First-principles data

manganese tungsten boride (MnW2B4) (space group Immm, orthorhombic) was studied in BEEF-vdW, where its electronic density of states near the Fermi level (within about 0.4 eV) equals 0.456 states/eV per atom, its spin polarisation in the vicinity of the Fermi level equals 1.95 % and its maximum spin magnetic moment on a single atom equals 1.930 μ_B.
Within r²SCAN, Ta substituting for Ti in TiV5Pd2 (space group P-4m2) (1 in 4) is found to have an electronic density of states near the Fermi level (within about 0.4 eV) of 1.161 states/eV per atom.